crystal & method & Nb-Br bond length to the leaving ligand in the reactant [Å] & Σ(Wiberg-Mayer bond orders) to the leaving ligand & inverse compliance constant of the breaking bond [N/m] & net Bader charge on the leaving group in the reactant [e] & electronic dissociation energy to unrelaxed fragments [kJ/mol] \\
\hline
gas-phase reaction NbOBr3 → NbOBr2 + Br & PBE0-D3(BJ) & 2.422 & 1.01 & 227 & -0.49 & 402 \\
gas-phase reaction NbCl4Br → NbCl4 + Br & PBE0-D3(BJ) & 2.413 & 1.10 & 185 & -0.41 & 342 \\